rVV10 run on Ge2TeSe in Pmc21 finished: lowest ω_opt(Γ) (< 0 if imaginary) = 16.67 cm⁻¹
DFT (PBE) run on CdSiN2 in R3m, no. 160, lattice fixed to that of ZnSiN2 finished: lowest ω_opt(Γ) (< 0 if imaginary) = 67.13 cm⁻¹
PBE+D3(BJ) run on SnSSe in P2/m, no. 10, +3% uniaxial deformation along [001], cell otherwise fixed (remark: doubtful: the pseudopotential, basis or grid may have caused an error) finished: lowest ω_opt(Γ) (< 0 if imaginary) = 61.52 cm⁻¹
PET-OMat-S (machine-learned potential) run on PtCoNiSi6 in I4mm, no. 107 finished: lowest ω_opt(Γ) (< 0 if imaginary) = 89.19 cm⁻¹
PET-OMat-S (machine-learned potential) run on cubic V3Si, under an applied pressure of 8 GPa finished: lowest ω_opt(Γ) (< 0 if imaginary) = 179.8 cm⁻¹
DFT (PBEsol) run on SnGe2SiO8 in P2/m, +0.5% biaxial strain in the (001) plane finished: lowest ω_opt(Γ) (< 0 if imaginary) = 142.5 cm⁻¹, mean electronic dielectric constant ε_∞ = 4.285, n_∞ (orientational average) = 2.070
DFT-LDA run on Cd2ZnS2Se in I-4m2, no. 119, (001)-plane biaxial strain: +1%, cell clamped out of plane finished: lowest ω_opt(Γ) (< 0 if imaginary) = 43.29 cm⁻¹
PET-OMat-S+D3(BJ) (machine-learned potential) run on In3GaSe3S in P3m1, no. 156, (0001) in-plane biaxial strain of +1.2% finished: lowest ω_opt(Γ) (< 0 if imaginary) = 18.14 cm⁻¹
DFT (PBEsol) run on β-AgAlO2, (010) in-plane biaxial strain of -1.2% finished: lowest ω_opt(Γ) (< 0 if imaginary) = 46.91 cm⁻¹
DFT (PBE) run on SrCu2O2 in I41/amd finished: lowest ω_opt(Γ) (< 0 if imaginary) = 55.71 cm⁻¹, mean electronic dielectric constant ε_∞ = 5.887, n_∞ (orientational average) = 2.426
PET-MAD-S 1.6 (machine-learned potential) run on Cd2SSe in R-3m, no. 166 finished: lowest ω_opt(Γ) (< 0 if imaginary) = 56.92 cm⁻¹
SevenNet-0 (machine-learned potential) run on Ru2PdNiSi4 in Pm, no. 6 finished: lowest ω_opt(Γ) (< 0 if imaginary) = 90.65 cm⁻¹
PET-OMat-S (machine-learned potential) run on K2ClBr in R-3m, no. 166 finished: lowest ω_opt(Γ) (< 0 if imaginary) = 77.70 cm⁻¹
rev-vdW-DF2 run on Cu3Au-type HfRh3, (001) in-plane biaxial strain of -1.2% finished: lowest ω_opt(Γ) (< 0 if imaginary) = 127.9 cm⁻¹
DFT-LDA run on GeSb2S4 in I-4m2, no. 119 finished: lowest ω_opt(Γ) (< 0 if imaginary) = -158.7 cm⁻¹
DFT (PBE) run on In6As2PSb3 in P31m, no. 157 finished: lowest ω_opt(Γ) (< 0 if imaginary) = 34.76 cm⁻¹
PET-OMat-S (machine-learned potential) run on Mg3SSeTe in Imm2 finished: lowest ω_opt(Γ) (< 0 if imaginary) = 55.27 cm⁻¹
DFT (PBEsol) run on vacancy-ordered double perovskite Rb2SnCl6 in Fm-3m, no. 225 finished: lowest ω_opt(Γ) (< 0 if imaginary) = 18.82 cm⁻¹
MACE-MPA-0 (machine-learned potential) run on GaAlAsSb in R3m, no. 160 finished: lowest ω_opt(Γ) (< 0 if imaginary) = 55.36 cm⁻¹
DFT (PBEsol) run on CoCl2, two-dimensional crystal, +1.5% uniaxial strain along the shortest lattice vector finished: lowest ω_opt(Γ) (< 0 if imaginary) = 156.2 cm⁻¹
MACE-MPA-0 (machine-learned potential) run on Pb2TiZrO6 in Fm-3m, no. 225 finished: lowest ω_opt(Γ) (< 0 if imaginary) = -139.4 cm⁻¹
PET-MAD-S 1.6 (machine-learned potential) run on MgLa4HgSe8 in I-4, no. 82 finished: lowest ω_opt(Γ) (< 0 if imaginary) = -82.89 cm⁻¹
RPBE+D3 run on Al2NP in P3m1, no. 156, (0001) in-plane biaxial strain of +1% finished: lowest ω_opt(Γ) (< 0 if imaginary) = 143.2 cm⁻¹
PBE+D3(BJ) run on Ti2CS2 in I4/mmm, no. 139 finished: lowest ω_opt(Γ) (< 0 if imaginary) = 145.5 cm⁻¹